Calculated properties

Sr4Nb2O9 (space group P-3m1, No. 164), keeping the Ba4Nb2O9 lattice by r²SCAN → computed smallest direct gap 3.319 eV